Calculated properties

Formula, Space group, Case, Theory, Result
AlScN2, No. 12, -, PBEsol, minimum interatomic distance 2.052 angstrom
geikielite (MgTiO3), R-3, "(0001) surface, 13.9 Å film", PBEsol, ionization energy 5.93 eV